We ran LAK on r²SCAN+rVV10 geometries on vanadium-doped 2H-MoSe2 (P63/mmc) at a doping level of 6.7×10²⁰ atoms/cm³ (4.17% Mo-site substitution) (layered bulk, neutral dopants in a periodic supercell, undoped r2SCAN+rVV10 lattice parameters, without SOC) (remark: not checked against measurements) and found that its free-hole count per dopant is 1.
When GaAlAs2 (P-4m2) with a substitutional Zn concentration of 6.8×10²⁰/cm³ (6.25% of Al lattice sites) (atomically ordered alloy, neutral dopants on a regular lattice, r2SCAN cell of the dopant-free crystal, SOC off) is calculated with DFT-r2SCAN (remark: not checked against measurements), the free-hole count per dopant is 1.
When ZnTe (F-43m) with Li on 3.12% of the Zn sites (5.6×10²⁰ cm⁻³) (periodic array of neutral dopants, at the undoped r2SCAN+rVV10 lattice, no spin-orbit coupling) is calculated with DFT-r2SCAN (remark: not checked against measurements), the free-hole count per dopant is 1.
When InAlP2 (P-4m2) with Be on 3.12% of the In sites (3.4×10²⁰ cm⁻³) (ordered alloy, periodic array of neutral dopants, at the undoped r2SCAN lattice, no spin-orbit coupling) is calculated with TASK on r²SCAN geometries (remark: not checked against measurements), the free-hole count per dopant is 1.
When the F-43m ZnTe host with sodium incorporated at 1.56% of the zinc lattice positions (2.8×10²⁰ cm⁻³) (periodically repeated neutral impurity, at the pure host's r2SCAN+rVV10 lattice constants, SOC not included) is calculated with LAK on r²SCAN geometries (remark: not checked against measurements), the free-hole count per dopant is 1.
We ran LAK on r²SCAN geometries on the F-43m AlSb host with beryllium incorporated at 1.56% of the aluminum lattice positions (2.7×10²⁰ cm⁻³) (periodically repeated neutral impurity, at the pure host's r2SCAN+rVV10 lattice constants, SOC not included) (remark: not checked against measurements) and found that its free-hole count per dopant is 1.
When BP (F-43m) with C on 6.25% of the P sites (2.7×10²¹ cm⁻³) (periodic array of neutral dopants, at the undoped r2SCAN lattice, no spin-orbit coupling) is calculated with TASK on r²SCAN geometries (remark: not checked against measurements), the free-hole count per dopant is 1.
When BAs (F-43m) with Zn on 6.25% of the B sites (2.3×10²¹ cm⁻³) (periodic array of neutral dopants, at the undoped r2SCAN lattice, no spin-orbit coupling) is calculated with DFT-r2SCAN (remark: not checked against measurements), the free-hole count per dopant is 1.